First-principles data

compound  symmetry  case  method  remark  result
4H-SiC  P63mc  Co on C's site, 4H polytype, quasi-cubic (k) C site, charge -1, Co relaxed off the site, like an interstitial beside a vacancy, no free-carrier scattering, 1e20 defects/cm³  r2SCAN + T-matrix and Boltzmann transport  this method missed its lab check on dopants that give free carriers; the defect's scattering is probably a little low  average phonon-defect scattering rate at 2 THz due to force-constant changes only 0.69 ns⁻¹; average phonon-defect scattering rate at 3 THz due to force-constant changes only 4.5 ns⁻¹; average phonon-defect scattering rate at 4 THz due to force-constant changes only 22 ns⁻¹; average phonon-defect scattering rate at 6 THz due to force-constant changes only 150 ns⁻¹; average phonon-defect scattering rate at 8 THz due to force-constant changes only 160 ns⁻¹; average phonon-defect scattering rate at 12 THz due to force-constant changes only 160 ns⁻¹
monoclinic (P21/c) Hf0.5Zr0.5O2 with Ca on 3.12% of the cation sites and compensating vacancies on 1.56% of the O sites  -  clamped to the polar phase's (111) plane at +2% biaxial strain, in its own lowest orientation, one quasi-random Zr16Hf15CaO63 cell  r2SCAN+rVV10  -  ECN(O) 3.4; average bond length of O 2.130 Å
oxygen vacancy with 2 incorporated hydrogen atoms near the interface of amorphous HfO2 on amorphous In3GaZn2O8  -  0.5 Å into the amorphous In3GaZn2O8 from interface 1  HISS  one site in one model; not checked against measurements  passivation energy gain relative to 2 free H atoms (positive = bound), for the Fermi level at E_C in a-In3GaZn2O8 4.07 eV
SiMe2(NMe2)2 adsorbed on a free monolayer of MoS2  -  coverage 0.72 per nm², intact  r2SCAN+rVV10  not checked against measurements  E_ad (negative values indicate attraction to the surface) -0.54 eV
gas-phase dissociative ionization e⁻ + SiF3(NEtMe) → SiF2(NEtMe) + F⁺ + 2 e⁻  -  -  ωB97M-V//ωB97X-D3(BJ)  not checked against measurements  thermodynamic energy threshold E_thr at 0 K 24.44 eV
vacancy V_Al on Lu-terminated Al2Lu(100) (Strukturbericht C15)  -  ideal cut, lowest-energy termination  RPBE + transition-state theory with r2SCAN vibrations  the same calculation in r2SCAN missed its lab check on pure metals' adatoms; its lowest form is Lu vacancy plus Lu on Al's site; this ideal face wouldn't be stable in equilibrium  decimal logarithm of the defect diffusivity D_def in cm²/s at 300 °C for the slower of two mutually perpendicular directions in the surface plane -18.2; log₁₀ of the surface diffusion parameter δD_s (cm³/s) for mass transport on a stoichiometric crystal at 100 °C, along the lower-diffusivity of two orthogonal in-plane axes -39.5; log₁₀ of the surface diffusion parameter δD_s (cm³/s) for mass transport on a stoichiometric crystal at 300 °C, along the lower-diffusivity of two orthogonal in-plane axes -28.8; log₁₀ of the surface diffusion parameter δD_s (cm³/s) for mass transport on a stoichiometric crystal at 400 °C, along the lower-diffusivity of two orthogonal in-plane axes -25.8
HfCl4 adsorbed on α-cristobalite SiO2(101) with 4.9 Si-CH3 per nm²  -  coverage 0.61 per nm², intact  r2SCAN+rVV10  not checked against measurements  E_ad (negative values indicate attraction to the surface) -0.32 eV
a-SiBCN containing 8 at.% H (Si28B24N54C8H10 cell)  -  reaction Si-C + H2O → Si-OH + H-C of one molecule with one Si-C bond, at one 1.82 Å bond picked for a low transition state, with the attacked Si bonded to 3 N and 1 C, and the leaving C to 1 B and 2 Si at angles of 106° and 133° to the bond  r2SCAN on r2SCAN+rVV10 geometries  barely checked against measurements; the glass is a bond-switching model; other bonds change too; this glass's gap and easiest reactions may be those of defects; probably about 0.2 eV too low, to judge by coupled cluster on molecules; the attacked bond doesn't fully break  barrier to reaction from the molecule's energetically most favourable state beside the bond 0.72 eV
rhodium boride (Rh5B4)  #194  r2SCAN structure  LAK + Boltzmann transport with a constant relaxation time  the same calculation in r2SCAN missed its lab check on Hall coefficients for a constant mean free path; a component's sign depends on the scattering that is assumed  ordinary R_H at 295 K (H ∥ a, low-field limit, negative if electron-like) 4.80 ×10⁻¹⁰ m³/C; low-field ordinary Hall coefficient R_H at 295 K for B ∥ c -1.02 ×10⁻¹⁰ m³/C; direction-averaged ordinary low-field Hall coefficient R_H at 295 K (negative for electrons) 2.86 ×10⁻¹⁰ m³/C
clean MgO(100) slab  -  top Mg atom (originally bonded to 5 O) carrying 2 acnac (the surface has 2 H on its O atoms; acnac = 4-iminopent-2-en-2-olate), 1.41 nm² cell  r2SCAN+rVV10  -  Bader charge of the Mg atom 1.74 e; sum of the Bader charges of the ligands -1.86 e; outward shift of the Mg atom 2.11 Å; minimum bond length of the Mg atom to the surface 1.96 Å; CN of Mg to the surface (remaining bonds, excluding ligands) 1
amorphous InGaZnO4 with 6.9 OH groups per square nanometer  -  reaction O-H* + HfCl4 → O-HfCl3* + HCl (first ligand exchange), 1.16 nm² cell  transition-state theory on ωB97M-V//r2SCAN+rVV10  r2SCAN+rVV10 missed its lab check on barriers; a more strongly bound state lies off this path; one patch of a glass that a learned potential made; the products lie above the transition state  log10 of the rate constant in s⁻¹ from the adsorbed state at 100 °C -3.8; log10 of the rate constant in s⁻¹ from the adsorbed state at 200 °C -0.3; log10 of the rate constant in s⁻¹ from the adsorbed state at 300 °C 2.0; log10 of the rate constant in s⁻¹ from the adsorbed state at 400 °C 3.6
amorphous Ga2O3  -  O atom (neighbours Ga at 1.83 Å (which has 4 O), Ga at 1.93 Å (4 O), Ga at 2.02 Å (5 O); 2.38 Å from the defect) at an O vacancy (charge 0; the missing O was bonded to 4 Ga; nearest metals Ga at 1.4 Å, Ga at 2.0 Å, Ga at 2.1 Å, Ga at 2.2 Å and Ga at 3.4 Å)  r2SCAN ΔSCF  not checked against measurements; a learned potential made the glass  O 1s core-level shift (CLS) from the mean O binding energy in the pristine film 0.11 eV